r2SCAN+U run on FeAsO4 [#63], element: Li finished: specific capacity Q at full Li insertion = 133 mAh/g
r2SCAN+rVV10 run on BeHfN2 [#156] finished: density = 8.66 g/cm3, formation energy ΔEcp relative to the most competing phases = 157 meV per atom, cohesive energy = 6.55 eV per atom